GaN, pair made of an Al-for-Ga substitution and a Ga-site vacancy, charge 0, spin 3/2, about Cs symmetry, nucleus: Ga with 4 N at 1.91 to 1.96 Å, 3.83 Å from the atom with the most spin, mean of 2 alike
functional: r2SCAN on HSE06 geometries
remark: the sign means little, as η is near 1
e²qQ/h for ⁶⁹Ga: 8.18 MHz